Within r²SCAN, Zr3Nb (Cmcm) is found to have a resistivity times mean free path along worst axis of 17.0 ×10⁻¹⁶ Ω m².